According to DFT (r2SCAN), a neutral Al_P center (site 3 of 4) in ordered In0.875Al0.125P0.5As0.5 (space group Pm) (32-atom cell) has a mean outward shift of the defect site's first shell of neighbours of 0.082 Å and a largest shift of a host atom of 0.135 Å.

At the MACE-MPA-0 (machine-learned potential) level, ordered Al0.5In1.5Ge2O7 (space group R-3m) (remark: doubtful: the cell and its end members may not have kept one structure) shows an energy of mixing from In2Ge2O7 and Al2Ge2O7 in the Fd-3m structure of -0.173 meV/atom.